C54 TiGe2 (Fddd), +1% biaxial strain in the (010) plane, other dimensions held
functional: DFT-r2SCAN
avg. NN distance rNN: 2.641 Å
min. Ge–1NN distance: 2.641 Å
longest Ge bond length in the first coordination shell: 2.935 Å

TiSi3VC5 (No. 156), with the lattice vectors of TiSi3TaC5
functional: DFT-r2SCAN
avg. NN distance rNN: 1.939 Å
average V-site bond length (4 nearest neighbors): 1.981 Å

WSeTe (P3m1), on the lattice of PtSeTe
functional: rev-vdW-DF2
avg. NN distance rNN: 2.667 Å
average W-site bond length (6 nearest neighbors): 2.678 Å

SnCd3SeTe3 (No. 38), +1.5% shear, axes [100] and [010]
functional: DFT-HSE06
avg. NN distance rNN: 2.811 Å
min. Cd–1NN distance: 2.695 Å
longest Cd bond length in the first coordination shell: 2.985 Å

TiNb4C4 (No. 87), [110] axis strained by +2%, remaining dimensions unchanged
functional: DFT-r2SCAN
avg. NN distance rNN: 2.101 Å
min. C–1NN distance: 2.081 Å
longest C bond length in the first coordination shell: 2.372 Å

Sb3Ga3N5As (P3m1), +1% biaxial strain in the (0001) plane, other dimensions held
functional: r²SCAN+D3(BJ)
avg. NN distance rNN: 2.055 Å
min. Sb–1NN distance: 2.144 Å
longest Sb bond length in the first coordination shell: 2.251 Å

CaCu3PdZn2 (No. 42), under biaxial strain of +1.6% in the (001) plane, other dimensions fixed
functional: DFT-r2SCAN
avg. NN distance rNN: 2.557 Å
min. Pd–1NN distance: 2.570 Å
longest Pd bond length in the first coordination shell: 3.076 Å

SiSe2 (No. 72), [100] axis strained by +1.5%, remaining dimensions unchanged
functional: HSE06+D3
avg. NN distance rNN: 2.275 Å
min. Si–1NN distance: 2.275 Å
longest Si bond length in the first coordination shell: 2.275 Å

AuF3 (No. 12), with the lattice vectors of CuF3
functional: r²SCAN+D3(BJ)
avg. NN distance rNN: 1.969 Å
average Au-site bond length (6 nearest neighbors): 2.133 Å

Y2IrCu3 (No. 166), with the lattice vectors of Y2IrNi3
functional: DFT-r2SCAN
avg. NN distance rNN: 2.680 Å
average Cu-site bond length (6 nearest neighbors): 2.546 Å

C40 TaSi2 (No. 181), under biaxial strain of +1.5% in the (0001) plane, other dimensions fixed
functional: DFT-r2SCAN
avg. NN distance rNN: 2.577 Å
min. Ta–1NN distance: 2.617 Å
longest Ta bond length in the first coordination shell: 2.877 Å

foordite (SnNb2O6), under biaxial strain of +4.5% in the (001) plane, other dimensions fixed
functional: DFT-r2SCAN
avg. NN distance rNN: 1.923 Å
min. Nb–1NN distance: 1.835 Å
longest Nb bond length in the first coordination shell: 2.245 Å

V4Ta5 (I4/mmm), on the lattice of V4W5
functional: DFT-r2SCAN
avg. NN distance rNN: 2.615 Å
d_avg (Ta site to first-shell neighbours): 2.849 Å

CaPtO3 (Cmcm), +2.25% shear strain between [100] and [010]
functional: DFT-r2SCAN
avg. NN distance rNN: 2.082 Å
min. O–1NN distance: 2.019 Å
longest O bond length in the first coordination shell: 2.060 Å

AlAg5Zn2 (No. 139), with the lattice vectors of MgAg5Zn2
functional: DFT-r2SCAN
avg. NN distance rNN: 2.782 Å
average Al-site bond length (14 nearest neighbors): 2.966 Å

HfTa (Pm-3m), -2.25% biaxial strain in the (001) plane, other dimensions held
functional: DFT-PBEsol
avg. NN distance rNN: 2.882 Å
min. Ta–1NN distance: 2.882 Å
longest Ta bond length in the first coordination shell: 2.882 Å

MnCo2Cu4Pt (No. 42), with the lattice vectors of MnCo2Ni4Pt
functional: DFT-r2SCAN
avg. NN distance rNN: 2.503 Å
average Cu-site bond length (12 nearest neighbors): 2.546 Å

CaCu (No. 194), with the lattice vectors of SrCu
functional: DFT-PBEsol
avg. NN distance rNN: 2.754 Å
average Ca-site bond length (6 nearest neighbors): 3.054 Å

Mg4Pt2GaSn (No. 187), [1-100] axis strained by +1%, remaining dimensions unchanged
functional: DFT-r2SCAN
avg. NN distance rNN: 2.683 Å
min. Pt–1NN distance: 2.601 Å
longest Pt bond length in the first coordination shell: 3.044 Å

In4Al3P4As3 (No. 160), with the lattice vectors of In4Al3P4Sb3
functional: DFT-r2SCAN
avg. NN distance rNN: 2.545 Å
average As-site bond length (4 nearest neighbors): 2.627 Å

Mn3CoNi4 (No. 139), with the lattice vectors of Mn3PtNi4
functional: DFT-PBEsol
avg. NN distance rNN: 2.499 Å
average Co-site bond length (12 nearest neighbors): 2.531 Å

Ca2RuSbO6 (No. 12), with the lattice vectors of Ca2RuBiO6
functional: DFT-r2SCAN
avg. NN distance rNN: 2.134 Å
average Sb-site bond length (6 nearest neighbors): 2.062 Å

PbSnSeTe (P4mm), +3% uniaxial strain along [001], other dimensions held
functional: DFT-PBEsol
avg. NN distance rNN: 2.959 Å
min. Se–1NN distance: 2.797 Å
longest Se bond length in the first coordination shell: 3.438 Å

FeCoMnNi (No. 10), with the lattice vectors of FeCoPtNi
functional: DFT-PBEsol
avg. NN distance rNN: 2.540 Å
average Mn-site bond length (12 nearest neighbors): 2.570 Å